Al-terminated θ-CuAl2(110) with 8.0 C atoms per nm², deposited at random and annealed, mean of 2 samples, cut with its top layer 1.35 Å above the next (Al) layer, termination variant 1, 163 Å² surface cell
functional: r²SCAN + Boltzmann transport
remark: this method missed its lab check on pure metals
complement of the specularity parameter, 1 - p (0 for specular scattering): 0.897
surface-scattering contribution to the resistivity–thickness product per surface, thick-film limit, averaged over current directions: 11.74 μΩ cm nm
one surface's contribution to (ρ − ρ0)d in a thick film with current along [001]: 10.67 μΩ cm nm
one surface's contribution to (ρ − ρ0)d in a thick film with current along [1-10]: 12.82 μΩ cm nm

thin melt-quenched Ti film on fcc Rh(100), layer of 26 atoms per nm², mean of 2 samples, 116 Å² surface cell
functional: PBEsol + Boltzmann transport
remark: the same calculation in r2SCAN missed its lab check; a learned potential made the layer; so thin a layer can crystallize, which makes the result depend on the cell; the samples are probably one ordered structure
complement of the specularity parameter, 1 - p (0 for specular scattering): 0.667
Δρ·d per surface, thick-film limit: 4.47 μΩ cm nm

I4/mmm Pt2Si(112) with one adsorbed N atom per cell, 137 Å² surface cell
functional: PBEsol + spin-orbit coupling + Boltzmann transport
remark: the same calculation in r2SCAN missed its lab check on pure metals
complement of the specularity parameter, 1 - p (0 for specular scattering): 0.870
surface-scattering contribution to the resistivity–thickness product per surface, thick-film limit, averaged over current directions: 27.10 μΩ cm nm
one surface's contribution to (ρ − ρ0)d in a thick film with current along [11-1]: 22.34 μΩ cm nm
one surface's contribution to (ρ − ρ0)d in a thick film with current along [1-10]: 31.87 μΩ cm nm
diffuse scattering cross section per defect: 7.8 Å²
surface-defect resistivity increase times thickness, referred to the clean surface, per 1 nm⁻² of defects: 2.43 μΩ cm nm

Al-terminated L12 Al3Sc(100) under a thin melt-quenched TiN layer, layer of 43 atoms per nm², mean of 2 samples, 134 Å² surface cell
functional: r²SCAN + Boltzmann transport
remark: this method missed its lab check on pure metals; a learned potential made the layer; so thin a layer can crystallize, which makes the result depend on the cell
complement of the specularity parameter, 1 - p (0 for specular scattering): 0.816
Δρ·d per surface, thick-film limit: 21.87 μΩ cm nm

bcc Mo(100) under a thin melt-quenched TiN layer, layer of 44 atoms per nm², mean of 2 samples, 159 Å² surface cell
functional: PBEsol + Boltzmann transport
remark: the same calculation in r2SCAN missed its lab check; a learned potential made the layer; the bare face reconstructs in this cell; so thin a layer can crystallize, which makes the result depend on the cell; a lower electronic state was found but not used
complement of the specularity parameter, 1 - p (0 for specular scattering): 0.719
Δρ·d per surface, thick-film limit: 8.81 μΩ cm nm

CsCl-type RhAl(110) with one adsorbed S atom per cell, 100 Å² surface cell
functional: LAK + Boltzmann transport
remark: the same calculation in r2SCAN missed its lab check on pure metals; a wider cell would probably scatter more
complement of the specularity parameter, 1 - p (0 for specular scattering): 0.344
surface-scattering contribution to the resistivity–thickness product per surface, thick-film limit, averaged over current directions: 10.09 μΩ cm nm
one surface's contribution to (ρ − ρ0)d in a thick film with current along [001]: 12.04 μΩ cm nm
one surface's contribution to (ρ − ρ0)d in a thick film with current along [1-10]: 8.24 μΩ cm nm
diffuse scattering cross section per defect: 24.6 Å²
surface-defect resistivity increase times thickness, referred to the clean surface, per 1 nm⁻² of defects: 7.19 μΩ cm nm

fcc Ir(111) surface covered by a thin TaN layer quenched from the melt, layer of 45 atoms per nm², mean of 2 samples, 102 Å² surface cell
functional: LAK + Boltzmann transport
remark: the same calculation in r2SCAN missed its lab check; a learned potential made the layer
complement of the specularity parameter, 1 - p (0 for specular scattering): 0.744
Δρ·d per surface, thick-film limit: 4.41 μΩ cm nm

CsCl-type NiAl(110) with one adsorbed Al atom per cell, 93 Å² surface cell
functional: r²SCAN + Boltzmann transport
remark: this method missed its lab check on pure metals
complement of the specularity parameter, 1 - p (0 for specular scattering): 0.446
surface-scattering contribution to the resistivity–thickness product per surface, thick-film limit, averaged over current directions: 6.18 μΩ cm nm
one surface's contribution to (ρ − ρ0)d in a thick film with current along [001]: 4.56 μΩ cm nm
one surface's contribution to (ρ − ρ0)d in a thick film with current along [1-10]: 7.80 μΩ cm nm
diffuse scattering cross section per defect: 22.4 Å²
surface-defect resistivity increase times thickness, referred to the clean surface, per 1 nm⁻² of defects: 3.10 μΩ cm nm